First-principles data

1. wet-chemical oxidation of silicon by an aqueous NH3/H2O2 mixture as modeled at the Si-Si bond of the SiH(SiH3)(OH)-SiH3 cluster, nonconcerted oxidation, 3 additional explicit H₂O, 1 M preformed etchant complex: r2SCAN-D4/SMD//B3LYP-D4 (remark: this method missed its lab check) activation free energy at 25 °C (largest rise from the reactants or any earlier minimum) 33.1 kJ/mol, log10 of the per-bond transition state theory rate in s⁻¹ at 25 °C with 1 M preformed etchant complex 7.0
2. La2O3(0001) (hexagonal, hydroxylated, 10.0 OH/nm²), C atom (in C8H20N2OTa; bonded to 2 H, N and C; one of 2 alike) of the adsorbed product of the step O-Ta(NtBu)(NEt2)2* + H2O → O-Ta(NtBu)(NEt2)(OH)* + HNEt2 (earlier: Ta(NtBu)(NEt2)3 binds at O-H and loses NEt2 as HNEt2), θ = 0.83 nm⁻²: r2SCAN ΔSCF on r2SCAN+rVV10 geometries (remark: not checked against measurements; one of several forms of this termination; the surface is metastable, as it has a lower form; the product may have lower forms) initial-state part of the C 1s shift (relative to C bonded to 2 H, N and C in gaseous Ta(NtBu)(NEt2)3, a mean over 6 such atoms) -0.73 eV
3. H2O2* dissociation to 2 OH* on Ir(111) with 1.9 ethylcyclopentadienyl (EtCp) per nm², supercell area of 1.61 nm²: r2SCAN+rVV10//rev-vdW-DF2 (remark: not checked against measurements) reaction energy at infinite separation of the adsorbed species -2.62 eV
4. zircon (ZrSiO4), P–vacancy defect pair (P_Si–Va_O), charge 0, spin 1/2, about Cs symmetry, nucleus: O with 1 Si at 1.63 Å and 2 Zr at 2.12 to 2.28 Å, 5.77 Å from the atom with the most spin: HSE06 ¹⁷O principal hyperfine coupling constant (smallest in magnitude) -10.9 MHz, ¹⁷O principal hyperfine coupling constant (middle by magnitude) -11.1 MHz, ¹⁷O principal hyperfine coupling constant (largest in magnitude) -13.0 MHz, core-polarization contribution to the ¹⁷O isotropic hyperfine coupling constant 0.09 MHz